DFT results

β-Si3N4, Ti_Si–Al_Si, charge 0, spin 1/2, about C1 symmetry, nucleus: N with 2 Si at 1.77 Å and 1 Al at 1.90 Å, with the most spin | r²SCAN on HSE06 geometries | CQ(¹⁴N) 3.16 MHz | local spin population from Voronoi analysis 0.596 electrons
wurtzite GaN, V_Ga–Be_Ga, charge -1, spin 3/2, about C1 symmetry, nucleus: N with 3 Ga at 1.92 to 1.93 Å, 3.62 Å from the atom with the most spin, mean of 2 alike | r²SCAN on HSE06 geometries | CQ(¹⁴N) 3.49 MHz | local spin population from Voronoi analysis 0.763 electrons
2H-AlN, Sb_N center, charge +3, spin 3/2, about C3v symmetry, nucleus: N with 4 Al at 1.82 to 1.91 Å, 3.42 Å from the atom with the most spin, mean of 3 alike | r²SCAN on HSE06 geometries (remark: the ground state is unsure) | CQ(¹⁴N) 0.26 MHz | local spin population from Voronoi analysis 0.055 electrons
BN [F-43m], Mg_B–Mg_B, charge 0, spin 1, about C2v symmetry, nucleus: N with 3 B at 1.51 to 1.53 Å and 1 Mg at 1.84 Å, 2.75 Å from the atom with the most spin, mean of 2 alike | r²SCAN on HSE06 geometries (remark: probably depends on the cell's size) | CQ(¹⁴N) -2.29 MHz | local spin population from Voronoi analysis 0.133 electrons